Computed values

crystal  space group  functional  result
Ti2Fe3Al  P4/mmm  r²SCAN  nearest neighbours (Ti–Fe) 2.49 Å; nearest neighbours (Fe–Al) 2.51 Å
vanadium(V) oxide (V2O5)  Pnma  r²SCAN+rVV10  mean Bader basin volume (V) 7.7 Å³; mean Bader basin volume (O) 17.0 Å³
RbKCuCl4  P2_1/m  r²SCAN+rVV10  electron mass (along b) 3.6 m_e
Ca2MgAg  Amm2  r²SCAN  interband ε2 (3 eV) 1.7; interband ε2 (5 eV) 3.2